Simulation summary

- (110)-oriented ZnBeTe2 surface (space group I-42d), 6.2 Å thick film: WC (remark: doubtful: it includes the strain energy of another functional's geometry) surface formation energy 0.52 J/m²
- Cu2SrO3 (space group Cmmm), point defect Ce_Sr, 1 of 6 replaced: OFR2 (remark: doubtful: it includes the strain energy of another functional's geometry) ΔE_sub -2.06 eV
- AgRh2Y5 (space group Fmmm), point defect Mg_Ag, 1 of 4 replaced: r²SCAN+SOC mean density of states in a window of roughly ±0.4 eV centred on EF 0.862 states/eV per atom
- VTi5C2N4 (space group Cm), point defect W_Ti (site 4 of 5), 1 of 15 replaced: r2SCAN ΔE_sub 3.81 eV